HSE06 hybrid DFT gives ordered HgSe0.25S0.75 in Cm (remark: doubtful: it includes the strain energy of another functional's geometry) an alloy formation enthalpy from the P63mc parent compounds HgSe and HgS of 5.652 meV atom⁻¹.